{"formula": "interstitially incorporated O2 molecule in amorphous InGaZnO4 prepared by melt quenching at 3 K/ps", "case": "charge -1, as a superoxide ion, with O bonded to Zn at 2.18 Å, Ga at 2.33 Å, and O bonded to In at 2.31 Å, In at 2.38 Å", "xc": "r²SCAN", "remark": "a learned potential made the glass", "O–O bond length [Å]": 1.324, "wavenumber of the highest harmonic normal mode of the defect in a frozen host [cm^-1]": 1135, "average partial charge of that oxygen from Bader analysis [e]": -0.42}